Calculated properties

Within r2SCAN, SrCuZn₂ (#166) is found to have a resistivity times mean free path along worst axis of 31.6 ×10⁻¹⁶ Ω m².
Ba₃GeSe₄ (#31) was studied in HSE06, where its calculated least direct gap equals 2.69 eV and its calculated band gap with spin-orbit coupling equals 2.67 eV.
Within r2SCAN, MoRhPd₂ (#99) is found to have a unscreened plasma energy of free electrons of 6.74 eV, a least unscreened plasma energy over polarisations of 4.71 eV, a lowest plasmon of 9.45 eV, a plasmonic quality −ε1/ε2 at 633 nm of 0.33, a sunlight absorbed by an opaque piece of 28 % and a daylight through a 10 nm film of 12 %.
Within r2SCAN, Ce₃Sn₅ (#63) is found to have a mean Bader charge (Ce) of 1.31 e and a mean Bader charge (Sn) of -0.79 e.
CuGaP₂Cl₄ (#68) was studied in r²SCAN+rVV10, where its bulk modulus equals 14 GPa.
ordered MnAs₀.₅P₀.₅ (#59) was studied in r2SCAN, where its field gradient Vzz (Mn) equals -2.48 ×10²¹ V/m², its field gradient's asymmetry (Mn) equals 0.43, its quadrupole coupling size (Mn) equals 19.8 MHz, its highest NQR line (Mn) equals 5.75 MHz, its field gradient Vzz (As) equals -1.99 ×10²¹ V/m² and its field gradient's asymmetry (As) equals 0.37.
Within r2SCAN, TlGeBrF6 (P1) is found to have a mean Bader charge (Tl) of 1.63 e, a mean Bader charge (Ge) of 2.78 e, a mean Bader charge (Br) of -0.12 e and a mean Bader charge (F) of -0.72 e.
Sc₂ZrIn (#123) was studied in r2SCAN, where its bulk modulus equals 75 GPa.
Within r2SCAN, Ag4HgF12 (Immm) is found to have a sizes of spin moments (with spin-orbit coupling, Ag) of 0.49 μB.
HfAlB₄ (#191) was studied in r2SCAN, where its formation energy equals -0.48 eV/atom.
Within r²SCAN+rVV10, KTmCl₄ (#15) is found to have an electron effective mass of 3.10 m_e.
Na₃TbBi₂Se₆ (#12) was studied in r²SCAN+rVV10 (remark: 4f levels left out), where its energy above hull equals 2 meV/atom, its density equals 5.95 g/cm³ and its formation energy with spin-orbit coupling equals -1.189 eV/atom.